Compound & Space group & Method & Calculated bandgap energy [eV] \\
\hline
ordered Mg$_{0.5}$Zn$_{1.5}$Pt & Cmmm & r2SCAN+SOC & 0.0 \\